DFT results

Al3PAs2 (space group P63mc) | r2SCAN (remark: without LO-TO splitting) | highest zone-center phonon frequency 459 cm⁻¹
RhAgCu4 (space group F-43m) | vdW-DF-cx | formation energy 0.1 eV per atom
LaYGe2 (space group Amm2) | SevenNet-l3i5 (machine-learned potential) | formation energy -0.9 eV per atom
SnGe2STe2 (space group P3m1) | r2SCAN-L | volume 28 Å³ per atom
ScIr3Al2 (space group P4/mmm) | LDA | formation energy -1.0 eV per atom
Li2SiTeO6 (space group R3) | SevenNet-0 (machine-learned potential) | shear modulus (Hill average) 28.92 GPa | Young's modulus (Hill average) 77.32 GPa | elastic constant C11 243.4 GPa | elastic constant C12 95.41 GPa | elastic constant C13 13.66 GPa | elastic constant C33 93.25 GPa
TiSn3S6Se2 (space group R-3m) | GW (G0W0 from r2SCAN) | computed band gap 1.1 eV
SrFeCoSi2 (space group I-4m2), +1.5% isotropic strain within the (001) plane | HSE06 (remark: without LO-TO splitting) | highest zone-center phonon frequency 414 cm⁻¹